crystal, case, theory, remark, result
(1̄11) facet of monoclinic HfO₂ bearing 2.3 terminal and 2.3 bridging hydroxyl (OH) groups per square nanometer, "reaction OH* + BuSH → SBu* + H2O (BuSH = butanethiol), 1.31 nm² cell, gas at 10 Pa", transition-state theory on optB88-vdW//r²SCAN+rVV10, r2SCAN+rVV10 missed its lab check on sticking probabilities; a lower path may exist; with estimated vibrations, log10[k(250 °C)/s⁻¹] for the adsorbed precursor state reacting 9.6
TiN(111) with a full monolayer of O at the next-layer N lattice sites and 1/3 ML H bonded to O, "reaction C5H13O2Si* + H2O → C5H14O3Si + H* at a full inhibitor layer of trimethoxy(propyl)silane (bound by Si(nPr)(OMe)3 + H* → SiC5H13O2* + CH4O; 1.8 per nm²), 1.62 nm² cell", r²SCAN+rVV10, other bonds change too, length of the new H-O bond in the product (shorter of two) 0.96 Å; length of the new H-O bond in the product (longer of two) 0.98 Å